First-principles data

- Ca2HgSi (Fm-3m): HSE theoretical band gap 0.09 eV
- RaZrS<sub>3</sub> (101) (No. 62): r2SCAN+rVV10 (remark: may be polar) surface energy per unit area 0.73 J m⁻²